DFT results

We ran DFT (PBEsol) on Bi2YS4Cl (space group C2/m) (on the lattice of Bi2InS4Cl) and found that its reciprocal of the direction-averaged inverse hole effective mass is 0.664 m0, its arithmetic mean of the Voigt and Reuss shear moduli is 33.52 GPa, its Hill-averaged Young's modulus is 85.63 GPa, its Poisson's ratio from the Hill-averaged bulk and shear moduli is 0.277 and its speed of sound (longitudinal, polycrystalline) is 4.205 km/s.
We ran r²SCAN+rVV10 on C6H18Si2Po (space group C2/c) and found that its reciprocal of the direction-averaged inverse hole effective mass is 2.647 m0.
When PbFBr (space group #63) is calculated with HSE06 hybrid DFT (remark: doubtful), the reciprocal of the direction-averaged inverse hole effective mass is 0.511 m0.
When a 2D sheet of As4S3Te3 (isotropic in-plane strain of +3%) is calculated with DFT-LDA, the reciprocal of the direction-averaged inverse hole effective mass is 0.589 m0, the strain energy per atom is 10.60 meV per atom and the mean in-plane stress (σxx + σyy)/2 (negative in compression) is 2.098 N/m.
We ran rev-vdW-DF2 on HfZrSeO5 (space group Pm) (-1.5% uniaxial strain along [010], other dimensions held) (remark: doubtful) and found that its reciprocal of the direction-averaged inverse hole effective mass is 0.516 m0.
We ran PBEsol+D3(BJ) on SnCl2F (space group #139) (remark: doubtful) and found that its reciprocal of the direction-averaged inverse hole effective mass is 0.480 m0.
When a 2D sheet of InSiTe3 is calculated with GLLB-SC, the reciprocal of the direction-averaged inverse hole effective mass is 0.358 m0.
When ScCsTe2 (space group #194) (lattice parameters set to RbScTe2 values) is calculated with DFT (PBEsol), the reciprocal of the direction-averaged inverse hole effective mass is 0.331 m0, the arithmetic mean of the Voigt and Reuss shear moduli is 20.56 GPa, the Hill-averaged Young's modulus is 52.79 GPa, the C11 is 57.43 GPa and the C12 is 27.14 GPa.
When MgAlInGeO6 (space group R3) is calculated with r²SCAN+rVV10 (remark: doubtful), the reciprocal of the direction-averaged inverse hole effective mass is 1.873 m0.
We ran r2SCAN meta-GGA on sulfur dioxide (space group #41) and found that its reciprocal of the direction-averaged inverse hole effective mass is 1.810 m0.
When Zn3BeTeS3 (space group #44) (Cm chemical order, 42% hetero-pairs) is calculated with LDA+U, the reciprocal of the direction-averaged inverse hole effective mass is 0.340 m0 and the total energy with respect to the R3m-ordered phase is 9.553 meV per atom.
When Na3TeF (space group #221) is calculated with revTPSS, the reciprocal of the direction-averaged inverse hole effective mass is 0.803 m0.